We ran MACE-MPA-0 (machine-learned potential) on Ca2TiGeO6 (space group I4/m) (remark: doubtful: the cell and its end members may not have kept one structure) and found that its energy of mixing from CaTiO3 and CaGeO3 in the I4/mcm structure is -23.00 meV/atom.